compound & space group & functional & formation energy [eV per atom] \\
\hline
orthorhombic GeWO5 & Amm2, #38 & PBEsol & -1.77 \\